Calculated properties

At the DFT (r2SCAN) level, AgAlSiSe4 (I-4) (uniaxially strained by -2% along [001]) shows a unit cell dimension a of 5.872 Å, a c-axis lattice parameter of 10.02 Å, a mass per unit volume of 4.601 g/cm3, an average nearest-neighbour interatomic distance of 2.360 Å, a distance from silicon to the closest atom in its first coordination shell of 2.288 Å and a maximum distance from Si to its first-shell neighbors of 2.288 Å.

According to HSE06+D3(BJ), InSbS3 (Cmc21) has a calculated smallest valence-to-conduction band gap at the same k-point of 1.752 eV.